Na2Sb2(C2O4)F6 (C2/c, monoclinic) was studied in r²SCAN, where its elastic constant (C11) equals 69.6 GPa, its elastic constant (C12) equals 26.0 GPa, its elastic constant (C13) equals 14.6 GPa, its elastic constant (C22) equals 63.9 GPa, its elastic constant (C23) equals 14.0 GPa and its elastic constant (C33) equals 33.8 GPa.